{"formula": "LaYIn2S6", "sg": "Pmn21, no. 31", "xc": "PET-OMat-S (machine-learned potential)", "remark": "doubtful: the cell and its end members may not have kept one structure", "energy of mixing from YInS3 and LaInS3 in the Pnma structure [meV/atom]": 1.877}